Formula & System & Theory & O 2p character of the added electron's orbital in the geometry-optimised anion [%] & Sn 5s character of the added electron's orbital in the geometry-optimised anion [%] & Sn 5p character of the added electron's orbital in the geometry-optimised anion [%] & Root-mean-square (RMS) radius of the orbital occupied by the extra electron in the geometry-optimized anion [Å] \\
\hline
gaseous SnO(OH) & name: hydroxooxotin & ωB97M-V//ωB97X-D3(BJ) & 82 & 7 & 6 & 1.6 \\